Simulation summary

LAK on r²SCAN geometries run on gallium zinc oxide (amorphous, 1 Ga per 2 Zn), metal with the most spin at an O vacancy holding one H (charge 0; with one electron trapped on metals) (remark: not checked against measurements; a learned potential made the glass; the isotropic part lacks core polarization; such forms are almost never the stable ones; some sites may ionize in a larger cell; some sites aren't minima in HSE06) finished: A_iso(⁶⁷Zn), averaged over 8 sites where that is Zn = 455 MHz, minimum ⁶⁷Zn A_iso over 8 sites where that is Zn = 285 MHz, isotropic part of the ⁶⁷Zn hyperfine tensor, highest of 8 sites where that is Zn = 720 MHz, 1σ scatter of the zinc-67 isotropic hyperfine interaction over 8 sites where that metal is Zn = 178 MHz